r2SCAN meta-GGA gives monoclinic NbLuS4 (P2/c) a me* of 1.13 mₑ.
mBJ predicts that rhombohedral AlYSc2O6 (R-3) has a theoretical min. direct gap of 5.855 eV.
r2SCAN meta-GGA gives monoclinic Bi3AuCo (P2_1/m) (biaxial ε∥ = +2%, (001) plane) (remark: without LO-TO splitting) a highest phonon wavenumber at q = 0 (without LO–TO splitting) of 219 1/cm.
r2SCAN meta-GGA gives orthorhombic ZrTa2C3 (Immm) an E_f of -0.87 eV atom⁻¹.
HSE06 hybrid DFT predicts that orthorhombic GaTi5 (Cmmm) (+2% strain applied along the [001] axis) has an average volume per atom of 16.6 Å³ per atom.
DD-r2SCANH gives monoclinic BiPbO2F (P2_1/m) (+0.75% strain applied along the [001] axis) a theoretical band gap of 4.02 eV.
r2SCAN+rVV10 gives rhombohedral CoRu4Mo (R3) an E_f of 0.08 eV atom⁻¹.
rVV10 gives orthorhombic AgCuNi2C8N8 (Amm2) (remark: doubtful: two programs disagree under rVV10) an E_mix (ref. NiCuC4N4 and NiAgC4N4, both Cmcm) of 11.25 meV per atom.
WC predicts that trigonal SnRbAs (P3m1) has a directionally averaged hole effective mass (harmonic mean) of 0.283 mₑ.
HSE06 hybrid DFT gives cubic Ag3SO4F (P-43m) a theoretical min. direct gap of 3.778 eV and a directionally averaged hole effective mass (harmonic mean) of 1.269 mₑ.
HSE06+D3 gives monoclinic TeSe2 (C2) (-0.8% strain applied along the [010] axis) a maximum first-shell Se–neighbour separation r_max of 2.564 angstrom.
MACE-MPA-0 (machine-learned potential) gives In3Bi2 (P-3m1) (remark: without LO-TO splitting) a highest phonon wavenumber at q = 0 (without LO–TO splitting) of 97 1/cm.
r2SCAN meta-GGA gives rhombohedral InTi2N (R3m) (fixed Hf2InN cell) a ⟨dNN⟩ of 2.414 angstrom and a mean bond length between the Ti site and its 3 nearest neighbours of 2.146 angstrom.
r2SCAN meta-GGA predicts that monoclinic In2Sr2O2Te3 (C2/m) has an E_f of -1.58 eV atom⁻¹.
optB88-vdW predicts that monoclinic VNb3C2Si2 (Pm) has an average volume per atom of 13.7 Å³ per atom.
SOGGA11 gives trigonal IrAgK2Cl6 (P-3m1) (remark: without LO-TO splitting) a highest phonon wavenumber at q = 0 (without LO–TO splitting) of 310 1/cm.
AM05 predicts that tetragonal Pb4SSe2Te (P4/mmm) (biaxial ε∥ = -0.5%, (001) plane) (remark: doubtful: the gap is so narrow that the bands may be crossed or inverted) has a theoretical min. direct gap of 0.031 eV.
HISS gives orthorhombic AlGaHf (Imma) a theoretical band gap of 0.00 eV.
DFT (PBEsol) gives orthorhombic ZnK2Se2 (Ibam) a lowest optical-branch frequency at the BZ center (negative for an imaginary mode) of 63.27 1/cm.
HSE06 hybrid DFT predicts that hexagonal V4N2AsSb (P-6m2) has a density of states within about 0.2 eV of the Fermi energy of 0.577 states/eV per atom.
r2SCAN meta-GGA predicts that orthorhombic Cu2GeSSe2 (Cmc2_1) (biaxial ε∥ = -1.2%, (010) plane) has a theoretical min. direct gap of 0.400 eV.
HSEsol gives hexagonal TiB2 a density of states within about 0.2 eV of the Fermi energy of 0.096 states/eV per atom.
SCAN0 gives monoclinic VMgBr4 (P2/m) a theoretical band gap of 5.62 eV.
PBEsol+D3(BJ) gives BeZn3Te4 (P-43m) (+1.5% biaxial strain in the (111) plane) (remark: without LO-TO splitting) a highest phonon wavenumber at q = 0 (without LO–TO splitting) of 449 1/cm.
r2SCAN meta-GGA predicts that trigonal LuLa3O6 (P3m1) (+2.4% strain applied along the [0001] axis) has a lowest optical-branch frequency at the BZ center (negative for an imaginary mode) of 53.68 1/cm, an average high-frequency dielectric constant of 4.386, a directionally averaged long-wavelength refractive index of 2.094 and a birefringence (ne − no) of -0.045.
PET-OMat-S (machine-learned potential) predicts that rhombohedral Zn2HgMgTe4 (R3m) has a G_VRH of 15.99 GPa, a Hill-averaged Young's modulus of 41.92 GPa, an elastic stiffness coefficient c11 of 59.38 GPa, an elastic stiffness coefficient c12 of 27.79 GPa, an elastic stiffness coefficient c13 of 22.21 GPa and an elastic stiffness coefficient c33 of 69.96 GPa.
PET-OMat-S (machine-learned potential) predicts that rhombohedral Al6BAs7 (R3m) has a G_VRH of 41.03 GPa, a Hill-averaged Young's modulus of 103.3 GPa, an elastic stiffness coefficient c11 of 127.6 GPa, an elastic stiffness coefficient c12 of 44.68 GPa, an elastic stiffness coefficient c13 of 35.99 GPa and an elastic stiffness coefficient c33 of 153.8 GPa.
B1WC predicts that tetragonal GeSi5 (I-4m2) has a theoretical band gap of 1.20 eV.
vdW-DF-C09 predicts that tetragonal AgMg2BaGe (I4mm) has a density of states within about 0.2 eV of the Fermi energy of 0.440 states/eV per atom.
r2SCAN meta-GGA predicts that tetragonal Hg3BeTe4 (P-4m2) has a lowest optical-branch frequency at the BZ center (negative for an imaginary mode) of 11.07 1/cm.
DFT (PBEsol) gives tetragonal SnPt2AgSr (I-4m2) (fixed SrMgPt2Sn cell) a ρλ along the c-axis of 15.44 10⁻¹⁶ Ω m².
HSE06 hybrid DFT predicts that triclinic Sn2LiBr5 (P-1) (fixed LiSn2Cl5 cell) has a theoretical min. direct gap of 3.080 eV.